r²SCAN+rVV10//rev-vdW-DF2 predicts that an adlayer of atomic Si on Si-terminated C49-TiSi2(021) (axes a < c < b) (1.36 nm² cell) (remark: not checked against measurements) has a mean formation energy per adsorbate (0.7 per nm², against SiH4(g) and H2(g)) of -0.20 eV, a mean formation energy per adsorbate (3.7 per nm², against SiH4(g) and H2(g)) of -0.48 eV, a mean formation energy per adsorbate (13.3 per nm², against SiH4(g) and H2(g)) of -0.13 eV and a mean formation energy per adsorbate (15.5 per nm², against SiH4(g) and H2(g)) of -0.08 eV.